Task: estimate the r2SCAN result for an In atom (bonded to 7 O; to 6 O without the defect; 3.21 Å from the defect) at interstitial H (charge +1; as a hydroxyl; nearest metals Ga at 2.4 Å, In at 2.7 Å, Ga at 3.0 Å, Ga at 3.0 Å and In at 3.1 Å) in amorphous In-Ga mixed oxide with a molar In-to-Ga ratio of 1:1 (remark: not checked against measurements; a learned potential made the glass; without the cell's charged background, about 0.2 eV higher per unit of positive charge; with the core hole its sign may differ).
Answer: In 1s XPS binding energy shift (initial-state approximation) referenced to the mean of all In sites in the defect-free film 0.29 eV and In 1s binding energy shift in the initial-state approximation, relative to the same atom without the defect 0.25 eV

Q: What does r2SCAN give for a free-standing 0.98 nm diameter [100] nanowire of Rh (space group Fm-3m) (21 atoms per repeat) (remark: magnetic here, unlike the bulk, perhaps spuriously; functionals differ widely on its moments)?
A: The g(E_F), electronic density of states per atom at the Fermi level is 1.80 states/(eV atom).

Q: What does LAK give for YTe₂ (space group P4/nmm) (r2SCAN lattice parameters and atomic positions) (remark: without dispersion, so weakly bound layers or chains may lie too far apart)?
A: The v_F (Fermi-surface average) is 13.9 ×10⁵ m/s.

Q: What does r2SCAN+rVV10//rev-vdW-DF2 give for the decomposition of surface-bound CH₃CO to surface-bound CH₂CO and hydrogen adatom on Ir(211) (remark: the same calculation in rev-vdW-DF2 missed its lab check)?
A: The reaction barrier measured from the adsorbed reactant is 0.93 eV.

Task: estimate the LAK on r2SCAN geometries result for an O atom (neighbours Ga at 1.90 Å (which has 4 O), Ga at 1.91 Å (4 O), Ga at 1.94 Å (3 O); 5.8 Å from the defect) at an O vacancy holding one H (charge 0; as H on metal; the missing O was bonded to 1 Ga and 3 Zn; nearest metals Zn at 2.0 Å, Zn at 2.0 Å, Ga at 2.0 Å, Zn at 2.1 Å and Zn at 3.6 Å) in amorphous Ga-Zn oxide (Ga:Zn = 1:1) (remark: a learned potential made the glass; this form is never the stable one in HSE06).
Answer: s-projected atomic spin population (PAW sphere) 0.008 electrons and l = 1 projected spin population in the atom's PAW augmentation sphere 0.041 electrons

Q: What does ωB97M-V/C-PCM//B3LYP-D4 give for the GeH(GeH₃)₂-H + CH3CO3H reaction (Ge–H oxidation in water, Ge cluster model) (microsolvated by 3 additional waters, 1 mol/L etchant, concerted oxidation) (remark: this method missed its lab check; probably too high, as this functional overestimates saddles with a long O-O bond)?
A: The Gibbs energy barrier at 25 °C measured from the free reactants (Ge-H and O-O bond scission, Ge-O and H-O bond formation, transfer of 2 H) is 142.8 kJ mol⁻¹.

Task: estimate the HSE06 + one-dimensional multiphonon theory result for substitutional copper (Cu_Ge) in diamond-cubic germanium (space group Fd3̄m) (total magnetic moment 2 μB for q = -1 and 1 μB for q = -2) (remark: the spin is unsure; from an extrapolated curve; other routes probably dominate; such values missed their lab check badly, and real capture can be far faster).
Answer: direct multiphonon electron capture cross-section at 300 K, charge state -1 1.3e-21 cm², direct multiphonon electron capture cross-section at 450 K, charge state -1 3.1e-20 cm², C_n (300 K, direct multiphonon capture, defect charge q = -1 before capture) 3.3e-14 cm³/s and activation energy of the electron capture cross-section near 300 K, charge state -1 0.23 eV

Task: estimate the PBEsol result for gallium mononitride (GaN) (space group P6₃mc) (WZ, isotropic in-plane tensile strain in (101̄0), out-of-plane σ_zz = 0).
Answer: in-plane Cauchy stress (σ_1 + σ_2)/2 under 0.8% biaxial strain 3.02 GPa, in-plane Cauchy stress (σ_1 + σ_2)/2 under 2% biaxial strain 7.31 GPa, in-plane Cauchy stress (σ_1 + σ_2)/2 under 4% biaxial strain 13.8 GPa, in-plane Cauchy stress (σ_1 + σ_2)/2 under 6% biaxial strain 19.3 GPa, in-plane Cauchy stress (σ_1 + σ_2)/2 under 8% biaxial strain 23.9 GPa and in-plane Cauchy stress (σ_1 + σ_2)/2 under 10% biaxial strain 27.5 GPa

Q: What does ωB97M-V//ωB97X-D3(BJ) give for the gas-phase dissociation Ru(dmae) → Ru + dmae (dmae: 2-dimethylaminoethoxo) (remark: not checked against measurements; a ground state's spin is unsure; an atom's spin-orbit lowering may be too small)?
A: The bond strength (BDE, 0 K) is 3.39 eV.

Q: What does LAK on r2SCAN geometries give for a Ga atom (with a share of the trapped electrons; neighbours O at 1.94, 1.97 and 1.98 Å; nearest metal Zn at 2.46 Å; 1.47 Å from the defect) at an O vacancy (charge 0; the missing O was bonded to 1 In, 1 Ga and 2 Zn; nearest metals Ga at 1.5 Å, Zn at 1.5 Å, Zn at 2.3 Å, In at 2.7 Å and Ga at 3.4 Å) in amorphous indium gallium zinc oxide with an atomic ratio of In:Ga:Zn = 1:3:2 (remark: such values missed their lab check; a learned potential made the glass)?
A: The ⁷¹Ga QCC (C_Q) is -27.5 MHz and the EFG asymmetry parameter η is 0.41.

Task: estimate the B3LYP-D4/C-PCM with 12 explicit outer waters result for aqueous [IrCl(OH)(H2O)4]⁺ (octahedral, singlet).
Answer: average Ir–Cl bond length 2.361 angstrom, average Ir–OH bond length 2.041 angstrom, mean iridium–oxygen distance for inner-sphere water ligands 2.087 angstrom, count of donated hydrogen bonds to outer-sphere water 9 and number of H-bonds accepted by the solute from the outer waters 5

Task: estimate the r2SCAN+rVV10 result for a freestanding (001)-oriented ZrO₂ thin film 6 cation layers thick, cut from the ferroelectric orthorhombic Pca2_1 phase (polar axis c, each side gains 1 NH₃ for every 27 Å² cell, face names follow the film's polarization when cut) (remark: not checked against measurements; the film left that phase as it relaxed, and what it became depends on the search).
Answer: surface excess stress per side of the slab, parallel to the 5.06 Å cell axis (negative if compressive) -7.15 N/m, surface excess stress per side of the slab, at right angles to the 5.06 Å cell axis (negative if compressive) -5.80 N/m and absolute in-plane excess shear stress per surface parallel to the 5.06 Å cell edge 0.26 N/m